At the r2SCAN level, CaMgAu$_5$ in I$\bar{4}$m2, tetragonal shows a plasma frequency of 5.08 eV, a rms Fermi velocity of 7.66 ×10⁵ m/s, a resistivity times mean free path of 15.5 ×10⁻¹⁶ Ω m², a lowest plasma frequency of 4.85 eV, a highest plasma frequency of 5.19 eV and a resistivity times mean free path along best axis of 15.5 ×10⁻¹⁶ Ω m².

According to r2SCAN, MnRh3In2 in P-3m1 has a plasma frequency of 4.39 eV, a rms Fermi velocity of 7.33 ×10⁵ m/s, a resistivity times mean free path of 19.8 ×10⁻¹⁶ Ω m², a lowest plasma frequency of 3.90 eV, a highest plasma frequency of 4.62 eV and a resistivity times mean free path along best axis of 18.4 ×10⁻¹⁶ Ω m².

At the r2SCAN level, La2Ir4ZnP3 in P-4m2 shows a plasma frequency of 3.13 eV, a rms Fermi velocity of 4.01 ×10⁵ m/s, a resistivity times mean free path of 21.7 ×10⁻¹⁶ Ω m², a lowest plasma frequency of 1.90 eV, a highest plasma frequency of 3.59 eV and a resistivity times mean free path along best axis of 16.7 ×10⁻¹⁶ Ω m².

According to r2SCAN, Sc$_2$ZrRh$_3$ in P4/mmm, tetragonal has a plasma frequency of 4.86 eV, a rms Fermi velocity of 4.96 ×10⁵ m/s, a resistivity times mean free path of 11.2 ×10⁻¹⁶ Ω m², a lowest plasma frequency of 4.63 eV, a highest plasma frequency of 5.28 eV and a resistivity times mean free path along best axis of 10.2 ×10⁻¹⁶ Ω m².

According to r2SCAN, LaAuSi$_2$ in Cmcm, orthorhombic has a plasma frequency of 3.51 eV, a rms Fermi velocity of 5.73 ×10⁵ m/s, a resistivity times mean free path of 24.9 ×10⁻¹⁶ Ω m², a lowest plasma frequency of 2.66 eV, a highest plasma frequency of 3.88 eV and a resistivity times mean free path along best axis of 20.3 ×10⁻¹⁶ Ω m².

According to r²SCAN+rVV10, ordered Ba$_{1.5}$Sr$_{0.5}$Pd in C2/m, monoclinic has a plasma frequency of 1.98 eV, a rms Fermi velocity of 3.83 ×10⁵ m/s, a resistivity times mean free path of 50.5 ×10⁻¹⁶ Ω m², a lowest plasma frequency of 1.92 eV, a highest plasma frequency of 2.01 eV and a resistivity times mean free path along best axis of 47.9 ×10⁻¹⁶ Ω m².

According to r2SCAN, Mg$_2$Pd$_5$Au in I4/mmm, tetragonal has a plasma frequency of 5.17 eV, a rms Fermi velocity of 4.30 ×10⁵ m/s, a resistivity times mean free path of 9.76 ×10⁻¹⁶ Ω m², a lowest plasma frequency of 5.09 eV, a highest plasma frequency of 5.31 eV and a resistivity times mean free path along best axis of 9.70 ×10⁻¹⁶ Ω m².

According to r2SCAN, Hf$_2$ZrMn in P4/mmm, tetragonal has a plasma frequency of 3.43 eV, a rms Fermi velocity of 3.07 ×10⁵ m/s, a resistivity times mean free path of 13.9 ×10⁻¹⁶ Ω m², a lowest plasma frequency of 2.17 eV, a highest plasma frequency of 3.91 eV and a resistivity times mean free path along best axis of 10.7 ×10⁻¹⁶ Ω m².

At the r2SCAN level, Mo₂TcSe₄ in P-1, no. 2 shows a plasma frequency of 0.68 eV, a rms Fermi velocity of 1.93 ×10⁵ m/s, a resistivity times mean free path of 243 ×10⁻¹⁶ Ω m², a lowest plasma frequency of 0.31 eV, a highest plasma frequency of 1.05 eV and a resistivity times mean free path along best axis of 112 ×10⁻¹⁶ Ω m².

According to r2SCAN, TbHg in Pm-3m has a plasma frequency of 4.56 eV, a rms Fermi velocity of 5.11 ×10⁵ m/s and a resistivity times mean free path of 13.1 ×10⁻¹⁶ Ω m².

According to r2SCAN, CaLaIn$_4$ in F$\bar{4}$3m, cubic has a plasma frequency of 3.88 eV, a rms Fermi velocity of 4.63 ×10⁵ m/s and a resistivity times mean free path of 18.9 ×10⁻¹⁶ Ω m².

At the r2SCAN level, LaMg$_6$Ag$_2$ in P4/mmm, tetragonal shows a plasma frequency of 5.55 eV, a rms Fermi velocity of 7.38 ×10⁵ m/s, a resistivity times mean free path of 12.4 ×10⁻¹⁶ Ω m², a lowest plasma frequency of 4.30 eV, a highest plasma frequency of 6.09 eV and a resistivity times mean free path along best axis of 10.5 ×10⁻¹⁶ Ω m².

At the r2SCAN level, NpTiS$_3$ in Pnma, orthorhombic shows a plasma frequency of 1.35 eV, a rms Fermi velocity of 2.29 ×10⁵ m/s, a resistivity times mean free path of 66.1 ×10⁻¹⁶ Ω m², a lowest plasma frequency of 0.63 eV, a highest plasma frequency of 2.12 eV and a resistivity times mean free path along best axis of 26.3 ×10⁻¹⁶ Ω m².

According to r²SCAN+rVV10, Ta$_2$VS$_6$ in C2/m, monoclinic has a plasma frequency of 1.18 eV, a rms Fermi velocity of 1.82 ×10⁵ m/s, a resistivity times mean free path of 81.1 ×10⁻¹⁶ Ω m², a lowest plasma frequency of 0.47 eV, a highest plasma frequency of 1.72 eV and a resistivity times mean free path along best axis of 39.9 ×10⁻¹⁶ Ω m².

According to r2SCAN, BaRhIrGa$_2$ in P4/nmm, tetragonal has a plasma frequency of 3.46 eV, a rms Fermi velocity of 4.69 ×10⁵ m/s, a resistivity times mean free path of 20.2 ×10⁻¹⁶ Ω m², a lowest plasma frequency of 2.57 eV, a highest plasma frequency of 3.83 eV and a resistivity times mean free path along best axis of 16.3 ×10⁻¹⁶ Ω m².

At the r2SCAN level, FeCo$_8$ in I4/mmm, tetragonal shows a plasma frequency of 7.06 eV, a rms Fermi velocity of 5.43 ×10⁵ m/s, a resistivity times mean free path of 7.15 ×10⁻¹⁶ Ω m², a lowest plasma frequency of 7.02 eV, a highest plasma frequency of 7.16 eV and a resistivity times mean free path along best axis of 6.39 ×10⁻¹⁶ Ω m².